Calculated properties

r²SCAN gives Mn3B (No. 140) an energy of formation of -0.2 eV/atom.
r²SCAN predicts that Pb3WO6 (No. 160) (no spin) has a theoretical band gap of 2.6 eV.
PBE gives K3MoF6 (potassium hexafluoromolybdate(III)) (No. 225) a largest atomic moment of 1.68 μB, a magnetisation of 0.00 T and a lead of parallel spins over the best other order of -1 meV per magnetic atom.
r2SCAN+rVV10 predicts that Ca2PbO4 (Pbam) has a net moment of 0.0 μB/atom.
r²SCAN gives iron metagermanate clinopyroxene (No. 15) a density of 5.18 g/cm³, an energy above competing phases of 65 meV/atom and a cohesive energy of 5.02 eV/atom.
r2SCANh predicts that MgCd2WO6 (R3) has an energy of formation of -2.1 eV/atom.
r²SCAN predicts that CoGaS2Cl (No. 21) has a spin polarisation of a current along its best direction of 0.0 %, a largest altermagnetic splitting of 0.00 eV, a mean altermagnetic splitting of 0.000 eV and a lead of the best altermagnetic order over the best other of -3.2 meV per magnetic atom.
r²SCAN predicts that GdWRu2 (No. 225) has a density of 13.32 g/cm³, an energy above competing phases of 334 meV/atom, a cohesive energy of 6.00 eV/atom and a states at Fermi level of 0.81 per eV per atom.